{"compound": "Ruddlesden-Popper TiSr2O4", "space_group": "I4/mmm", "system": "-0.75% biaxial strain in the (100) plane", "method": "r²SCAN", "energy relative to the unstrained structure [meV/atom]": 1.440, "mean in-plane stress σ_∥ (positive = tensile) [GPa]": -2.303}
{"compound": "orthorhombic ZnCdGeO4", "space_group": "Imma", "method": "PBEsol", "remark": "doubtful", "harmonic mean of the directional hole effective masses [mₑ]": 1.449}
{"compound": "VTiNbO6", "space_group": "Cm", "system": "-1.5% biaxial strain in the (001) plane", "method": "PBE", "calculated bandgap energy [eV]": 0.00}
{"compound": "monoclinic Nb2YLaO8", "space_group": "P2", "system": "+0.75% biaxial strain in the (100) plane", "method": "PET-OMat-S (machine-learned potential)", "cell volume per atom [Å³/atom]": 13.5}
{"compound": "SrNbO3", "space_group": "P4/mbm", "system": "+1.6% uniaxial strain along [001]", "method": "LDA", "mean transverse normal strain [%]": -0.545}
{"compound": "cubic AlRhLi2", "space_group": "F-43m", "system": "+3.6% uniaxial strain along [110], other dimensions held", "method": "r²SCAN", "nearest-neighbor distance averaged over all atoms [Å]": 2.568, "maximum distance from Li to its first-shell neighbors [Å]": 2.656}
{"compound": "Cu2WS4", "system": "sheet, +1% biaxial strain in its plane", "method": "PBEsol", "remark": "without LO-TO splitting", "maximum zone-center phonon frequency (no LO-TO splitting) [cm⁻¹]": 455}
{"compound": "orthorhombic MgCd3Te4", "space_group": "Cmmm", "method": "PBEsol", "volumetric mass density [g/cm3]": 6.742, "nearest-neighbor distance averaged over all atoms [Å]": 2.984, "lattice parameter along the a axis [Å]": 8.475, "lattice constant b [Å]": 11.98, "c [Å]": 4.229, "average of the 6 shortest interatomic distances from the Te site [Å]": 2.994}